DFT results

We ran HSE06 hybrid DFT on silver in an interstitial position in a-O₀.₅₇₁₄In₀.₁₄₂₉Ga₀.₁₄₂₉Zn₀.₁₄₂₉ (mean over sites) (remark: this method failed its lab check; a learned potential made the glass; only 1 of 6 sites gave a value) and found that its transition level above valence band (+1/-1) is 2.86 eV and its transition level below conduction band (+1/-1) is -0.36 eV.

We ran HSE06 hybrid DFT on a tungsten dopant on a titanium site in amorphous Ti33.33O66.67 (at.%) (site average) (remark: this method failed its lab check; a learned potential made the glass; the carrier often lies away from the defect) and found that its transition level above valence band (0/-1) is 3.51 eV, its transition level below conduction band (0/-1) is 0.73 eV, its transition level above valence band (+1/-1) is 3.58 eV and its transition level below conduction band (+1/-1) is 0.66 eV.

We ran r2SCAN meta-GGA on a hydrogen dopant on an oxygen site in amorphous Si36.36N18.18O45.45 (at.%) (site average) (remark: the same calculation in HSE06 failed its lab check in oxides; a learned potential made the glass) and found that its transition level above valence band (+1/0) is 1.97 eV, its transition level above valence band (0/-1) is 2.41 eV and its transition level above valence band (+1/-1) is 2.19 eV.

When an iridium dopant on a hafnium site in amorphous Hf16.67Si16.67O66.67 (at.%) (site average) is calculated with HSE06 hybrid DFT (remark: this method failed its lab check; a learned potential made the glass), the transition level above valence band (-2/-3) is 4.50 eV, the transition level below conduction band (-2/-3) is 1.44 eV, the transition level above valence band (-1/-3) is 4.28 eV and the transition level below conduction band (-1/-3) is 1.66 eV.

When Te on Ga's site in amorphous Ga2O3 (mean over sites) is calculated with HSE06 hybrid DFT (remark: this method failed its lab check; a learned potential made the glass; often metastable), the transition level above valence band (+1/0) is 4.12 eV and the transition level below conduction band (+1/0) is -0.37 eV.

We ran HSE06 hybrid DFT on a bromine dopant on an oxygen site in amorphous Al40O60 (at.%) (site average) (remark: this method failed its lab check; a learned potential made the glass; the carrier often lies away from the defect) and found that its transition level above valence band (+1/0) is 5.10 eV, its transition level below conduction band (+1/0) is 0.36 eV, its transition level above valence band (0/-1) is 4.55 eV, its transition level below conduction band (0/-1) is 0.91 eV, its transition level above valence band (+1/-1) is 4.83 eV and its transition level below conduction band (+1/-1) is 0.64 eV.

We ran HSE06 hybrid DFT on a silicon dopant on a titanium site in amorphous Sr20Ti20O60 (at.%) (site average) (remark: this method failed its lab check; a learned potential made the glass; the carrier often lies away from the defect) and found that its transition level above valence band (0/-1) is 4.01 eV, its transition level below conduction band (0/-1) is 0.80 eV, its transition level above valence band (-1/-2) is 4.27 eV and its transition level below conduction band (-1/-2) is 0.54 eV.

When a cerium dopant on a lanthanum site in amorphous La40O60 (at.%) (site average) is calculated with HSE06 hybrid DFT (remark: this method failed its lab check; a learned potential made the glass), the transition level above valence band (+1/0) is 2.68 eV and the transition level below conduction band (+1/0) is 2.07 eV.

We ran r2SCAN meta-GGA on a barium dopant on an aluminum site in amorphous Al25Hf12.5O62.5 (at.%) (site average) (remark: the same calculation in HSE06 failed its lab check; a learned potential made the glass) and found that its transition level above valence band (0/-1) is 0.52 eV.

We ran HSE06 hybrid DFT on a niobium dopant on a zirconium site in amorphous Zr16.67Si16.67O66.67 (at.%) (site average) (remark: this method failed its lab check; a learned potential made the glass) and found that its transition level above valence band (+1/0) is 3.68 eV, its transition level below conduction band (+1/0) is 1.88 eV, its transition level above valence band (0/-1) is 4.63 eV and its transition level below conduction band (0/-1) is 0.94 eV.

We ran r2SCAN meta-GGA on Pt on Si's site in amorphous Hf2Si2O5N2 (mean over sites) (remark: the same calculation in HSE06 failed its lab check in oxides; a learned potential made the glass) and found that its transition level above valence band (+1/0) is 0.66 eV, its transition level above valence band (0/-1) is 1.19 eV, its transition level above valence band (-1/-2) is 1.60 eV, its transition level above valence band (-2/-3) is 2.30 eV, its transition level above valence band (0/-2) is 1.39 eV and its transition level above valence band (-1/-3) is 1.95 eV.

We ran HSE06 hybrid DFT on a copper interstitial in amorphous Al50N50 (at.%) (site average) (remark: this method failed its lab check in oxides; a learned potential made the glass) and found that its transition level above valence band (+1/-1) is 2.87 eV and its transition level below conduction band (+1/-1) is 0.65 eV.